Simulation summary

Crystal; System; Functional; Remark; Spectral weight retained by the unfolded band at EF [%]; Site-projected band weight on Te (Fermi surface) [%]; Contribution of the replaced host atom to the band at the Fermi surface before doping [%]
3C polytype of SiC (F-43m) with tellurium substituting for 6.25% of the carbon at a dopant density of 3.0×10²¹ cm⁻³; periodic array of neutral dopants, at the undoped r2SCAN lattice, no spin-orbit coupling; HSE06 on r²SCAN geometries; not checked against measurements; 69; 7.7; 1.4